DFT-r2SCAN run on potassium beryllium phosphate (KBePO4) (Pna21, #33) finished: wavenumber of the highest-lying longitudinal polar phonon = 1257 cm-1
DFT-r2SCAN run on LaAgOSe (P4/nmm, #129) finished: wavenumber of the highest-lying longitudinal polar phonon = 524 cm-1
DFT-r2SCAN run on Cu3NbTeSe3 (R3m, #160) finished: wavenumber of the highest-lying longitudinal polar phonon = 317 cm-1
DFT-r2SCAN run on KNaNdNbO5 (P4/nmm, #129) finished: wavenumber of the highest-lying longitudinal polar phonon = 850 cm-1
DFT-r2SCAN run on LiBrO4·H2O (C2/c) finished: wavenumber of the highest-lying longitudinal polar phonon = 3679 cm-1
r2SCAN+U and HSE06 run on cerium(III) bromide (CeBr3) (P63/m, #176) finished: wavenumber of the highest-lying longitudinal polar phonon = 191 cm-1
r2SCAN and HSE06 run on Ag3F4 (I-42d, #122) finished: wavenumber of the highest-lying longitudinal polar phonon = 380 cm-1
r2SCAN+U and HSE06 run on Ca2NiTe4O10Cl2 (P-1, #2) finished: wavenumber of the highest-lying longitudinal polar phonon = 827 cm-1
r2SCAN and r2SCAN+rVV10 run on Bi2Te3 (R3m) finished: wavenumber of the highest-lying longitudinal polar phonon = 147 cm-1
r2SCAN and r2SCAN+rVV10 run on Ge3F8 (P21/c, #14) finished: wavenumber of the highest-lying longitudinal polar phonon = 680 cm-1
r2SCAN and r2SCAN+rVV10 run on CaC2O4·3H2O (P-1, #2) finished: wavenumber of the highest-lying longitudinal polar phonon = 3632 cm-1
DFT-r2SCAN run on lutetium stannate (Lu2Sn2O7) (Fd-3m, #227) finished: wavenumber of the highest-lying longitudinal polar phonon = 708 cm-1
PBEsol+U run on Sr2InReO6 (P21/c, #14) finished: wavenumber of the highest-lying longitudinal polar phonon = 688 cm-1
r2SCAN and r2SCAN+rVV10 run on K2AuP (Cmcm, #63) finished: wavenumber of the highest-lying longitudinal polar phonon = 322 cm-1
r2SCAN+U and HSE06 run on BaMoSbO6 (P312, #149) finished: wavenumber of the highest-lying longitudinal polar phonon = 694 cm-1
DFT-r2SCAN run on RhNbO4 (I41md, #109) finished: wavenumber of the highest-lying longitudinal polar phonon = 813 cm-1